At the optB88-vdW level, aluminum substituting for gallium in Ba2Mg2Ga [P-1, triclinic] (substituted fraction x = 1/6) (remark: doubtful: it includes the strain energy of another functional's geometry) shows a substitution energy E_sub of 0.35 eV.

At the r2SCAN meta-GGA level, Sn substituting for Pt in VPt3 [Pm-3m] (1 in 24) shows a substitution energy E_sub of 0.20 eV.